DFT results

| Formula | Symmetry | Case | Theory | Remark | Result |
|---|---|---|---|---|---|
| Li3SbO4 | I4/mmm, No. 139 | - | DFT (PBEsol) | - | single-crystal elastic constant C13 43.20 GPa; single-crystal elastic constant C33 89.26 GPa; single-crystal elastic constant C44 91.29 GPa; ν_H 0.151; isotropic aggregate V_P 6.631 km/s; transverse sound velocity v_t of the polycrystalline aggregate 4.251 km/s |
| Ca3Al3Sn2NbO14 | P321, No. 150 | - | DFT (PBEsol) | doubtful: the cell is unstable against strain in DFT | single-crystal elastic constant C13 75.48 GPa; single-crystal elastic constant C33 229.0 GPa; single-crystal elastic constant C44 19.30 GPa |
| K2MgBr2Cl2 | I4/mmm | - | DFT (PBEsol) | - | single-crystal elastic constant C13 11.48 GPa; single-crystal elastic constant C33 37.95 GPa; single-crystal elastic constant C44 6.35 GPa; ν_H 0.292; isotropic aggregate V_P 3.608 km/s; transverse sound velocity v_t of the polycrystalline aggregate 1.956 km/s |
| VWMoSe6 | P3m1 | on the lattice of NbWMoSe6 | r²SCAN+rVV10 | - | single-crystal elastic constant C13 12.03 GPa; single-crystal elastic constant C33 38.74 GPa; single-crystal elastic constant C44 14.19 GPa; maximum site-projected spin moment 1.137 μB; ν_H 0.217 |